Calculated properties

| Formula | Symmetry | System | Functional | Remark | Result |
|---|---|---|---|---|---|
| TaO2F | P4/mmm | +1.5% uniaxial strain along [110] | PET-OMAD-S (machine-learned potential) | - | strain energy per atom 2.132 meV atom⁻¹; longitudinal stress in uniaxial tension (+) or compression (−) 3.086 GPa |
| monoclinic CoPd | #6 | +2.25% shear strain between [001] and [010] | PET-OMat-S (machine-learned potential) | - | strain energy per atom 1.165 meV atom⁻¹; shear component of the stress tensor 1.225 GPa |
| orthorhombic CuCoPtNi | #47 | -1.5% biaxial strain in the (100) plane | PBEsol | doubtful: it includes the strain energy of another functional's geometry | strain energy per atom 12.07 meV atom⁻¹ |
| FeVO3 | R3c | +3% biaxial strain in the (0001) plane | SevenNet-l3i5 (machine-learned potential) | - | strain energy per atom 13.16 meV atom⁻¹; average in-plane stress (σxx + σyy)/2 (tensile > 0) 6.899 GPa |
| monoclinic La2YLuO6 | #6 | +0.8% biaxial strain in the (100) plane | PET-OMat-S (machine-learned potential) | - | strain energy per atom 1.231 meV atom⁻¹; average in-plane stress (σxx + σyy)/2 (tensile > 0) 1.668 GPa |
| orthorhombic magnesium metasilicate | #60 | +1.2% biaxial strain in the (001) plane | LDA | - | strain energy per atom 2.119 meV atom⁻¹; average in-plane stress (σxx + σyy)/2 (tensile > 0) 2.984 GPa |
| HfZrTiSe6 | - | freestanding sheet, +2.4% biaxial strain in its plane | PET-OMAD-S (machine-learned potential) | - | strain energy per atom 8.812 meV atom⁻¹; average in-plane stress σ2D (+ tensile, − compressive) 1.495 N/m |
| Sr5Si3 | I4/mcm | +1.5% biaxial strain in the (001) plane | PBE | - | strain energy per atom 3.054 meV atom⁻¹; average in-plane stress (σxx + σyy)/2 (tensile > 0) 0.894 GPa |